{"compound": "Pb4SSe2Te", "space_group": "R3m", "method": "r2SCAN+rVV10+SOC", "ΔE_f [eV/atom]": -0.53}
{"compound": "ordered Hg0.4Cd0.6Se0.8Te0.2", "space_group": "Imm2", "method": "mBEEF", "remark": "doubtful: it includes the strain energy of another functional's geometry", "ΔE_f [eV/atom]": -0.48}
{"compound": "Sn2SO5", "space_group": "P-421c", "method": "SevenNet-0 (machine-learned potential)", "ΔE_f [eV/atom]": -1.42}
{"compound": "Co3 Cu4", "space_group": "R3m", "method": "r2SCAN", "ΔE_f [eV/atom]": 0.07}
{"compound": "Fe3 Ga2 Ti1", "space_group": "P4/mmm", "method": "BLYP", "remark": "doubtful: it includes the strain energy of another functional's geometry", "ΔE_f [eV/atom]": -0.09}
{"compound": "Ni1 Pt1 Zr2", "space_group": "Amm2", "method": "r2SCAN", "ΔE_f [eV/atom]": -0.83}
{"compound": "Al2 La1 Mg1 Pt2", "space_group": "P-3m1", "method": "LDA", "remark": "doubtful: it includes the strain energy of another functional's geometry", "ΔE_f [eV/atom]": -0.91}
{"compound": "PbCd2ZnSe4", "space_group": "P1", "system": "P1 order with 54% unlike pairs", "method": "r2SCAN", "ΔE_f [eV/atom]": -0.67}
{"compound": "Ir1 Si1 Zr1", "space_group": "P-62m", "method": "r2SCAN", "ΔE_f [eV/atom]": -1.03}
{"compound": "Ba3 Ge1 O5", "space_group": "P-43m", "method": "MS2", "ΔE_f [eV/atom]": -2.48}
{"compound": "Ba3 Hf2 Se7", "space_group": "I4/mmm", "method": "PBEsol", "ΔE_f [eV/atom]": -1.70}
{"compound": "As2 Pb1 Pd7", "space_group": "I4/mmm", "method": "r2SCAN-L", "ΔE_f [eV/atom]": -0.31}
{"compound": "Co3 Ni1 Ru2", "space_group": "Pm", "method": "r2SCAN", "ΔE_f [eV/atom]": 0.13}
{"compound": "Cr1 Ir9 Sc2", "space_group": "P4/mmm", "method": "PBEsol", "ΔE_f [eV/atom]": -0.48}
{"compound": "Al3 As3 B1 Sb1", "space_group": "Amm2", "method": "LDA", "remark": "doubtful: it includes the strain energy of another functional's geometry", "ΔE_f [eV/atom]": -0.16}
{"compound": "Hg2 Sn1 Te4 Zn1", "space_group": "R3m", "method": "PBEsol", "ΔE_f [eV/atom]": -0.13}